Simulation summary

At the r2SCAN+rVV10 level, ErAgAs2 (space group P4/nmm) shows a formation energy from the elements of -0.87 eV per atom.

At the r2SCAN+rVV10 level, an Ac6IrO12(0001) slab (space group R-3) (atoms: as cut) shows an ionization potential (semilocal DFT) of 5.69 eV and a χ (semilocal DFT) of 4.64 eV.